r²SCAN run on amorphous In-Zn oxide (In:Zn = 2:1), Zn atom (bonded to 4 O; to 5 O without the defect; 3.70 Å from the defect) at an O vacancy (charge 0; the missing O was bonded to 4 In; nearest metals In at 1.4 Å, In at 2.0 Å, In at 2.4 Å, In at 2.8 Å and Zn at 3.7 Å) (remark: such values missed their lab check; a learned potential made the glass) finished: C_Q(⁶⁷Zn) = 31.9 MHz, asymmetry η_Q of the quadrupole coupling tensor = 0.35
LAK on r2SCAN geometries run on amorphous indium gallium zinc oxide with an atomic ratio of In:Ga:Zn = 1:1:2, O atom (bonded to 2 In, 1 Ga and 1 Zn; 2.91 Å from the defect) at an O vacancy (charge 0; the missing O was bonded to 1 Ga and 3 Zn; nearest metals Ga at 1.4 Å, Zn at 1.7 Å, Zn at 1.7 Å, Zn at 2.3 Å and Zn at 3.3 Å) (remark: such values missed their lab check; a learned potential made the glass) finished: ¹⁷O NMR quadrupolar coupling parameter C_Q = 2.25 MHz
rev-vdW-DF2 run on Rh(211): BH2OC(CH3)(CHC(CH3)(O))* -> BHOC(CH3)(CHC(CH3)(O))* + H* (remark: this method missed its lab check; a lower, chelated state may have been missed) finished: activation barrier relative to the adsorbed reactant = 0.28 eV
PBEsol on r2SCAN+rVV10 geometries run on a free-standing (101) film of 6 cation layers cut from tetragonal (P42/nmc) Hf0.5Zr0.5O2, indexed on a 3.6 × 3.6 × 5.2 Å cell, Hf and Zr in alternate planes, with 2 H2O taken up on each face, doped with 2 La for Hf and 1 O vacancy per 45 Å² cell, dopants in the outermost cation layer at the face with the higher vacuum level before doping (remark: not checked against measurements; includes a lasting rearrangement of the host; sensitive to the arrangement of H) finished: change with doping in E_vac(high) − E_vac(low), with high and low denoting the faces as ranked before doping = -0.87 eV
r2SCAN+rVV10 run on low-cristobalite SiO2(101) (single-silanol coverage: 4.9 nm⁻²), band of the antisymmetric N-C stretch of CH3 bonded to N (3 modes per cell) at the reacting site after the step B-O-H* + Hf(NMe2)4 → B-O-Hf(NMe2)3* + HNMe2 (earlier: BCl3 binds at O-H and loses Cl as HCl, then H2O replaces the grafted group's Cl with OH, releasing HCl (twice)), supercell cross-section 1.6 nm² (remark: such values missed their lab check in r2SCAN+rVV10; the product may have lower forms) finished: intensity-weighted mean harmonic frequency = 1162 cm-1, harmonic frequency ω of the deuterated analog (D for H) = 1156 cm-1
r2SCAN+rVV10//rev-vdW-DF2 run on H abstraction from (CH3)2NNH2* forming CH3N(CH2)NH2* and H* on Ru(0001) functionalized with 2.5 acac per nm², 1.59 nm² cell, acac: acetylacetonate (remark: the same calculation in rev-vdW-DF2 missed its lab check on clean surfaces' barriers; the clean surface's cell may differ in width) finished: transition-state destabilization relative to the clean surface, both energies referenced to the gas (positive = less stable) = 0.66 eV
HSEsol run on wurtzite GaN (P63mc), Cd on Ga's site next to Ge on Ga's site, in its lowest form at each charge (remark: not checked against measurements) finished: relaxation volume (charge state +1, electron reservoir at the VBM) = 7.1 Å³, relaxation volume ΔV_rel of the +1 charge state, Fermi energy at the conduction band edge = 12.9 Å³, strain derivative of the defect formation energy, dE_f/dε, for biaxial tension in the (001) plane, q = +1, E_F at the VBM = -148 meV/%, strain derivative of the defect formation energy for uniaxial stress along [100] (tensile strain positive), charge state +1, E_F at the VBM, minimum over defect orientations = -86 meV/%, strain coefficient of the formation energy (tension positive) for uniaxial loading along [100] with free lateral relaxation, most positive over orientations, charge +1, Fermi level at E_V = -19 meV/%
r2SCAN with HSE06 band edges run on bixbyite Sc2O3, scandium-site gold (AuSc), Wyckoff position 24d, 6-fold coordinated by O, mean distance 2.12 Å, chemical potentials at the lowest formation energy: Δμ(Au) = 0 eV, Δμ(Sc) = -8.01 eV (referenced to the elements) (remark: not checked against measurements) finished: formation energy (charge +2, Fermi level at VBM) = -0.35 eV, formation energy (charge 0, Fermi level at VBM) = 2.21 eV, formation energy (charge -1, Fermi level at VBM) = 5.30 eV, formation energy (charge -2, Fermi level at VBM) = 8.39 eV, defect formation energy with E_F halfway between the VBM and CBM = 2.21 eV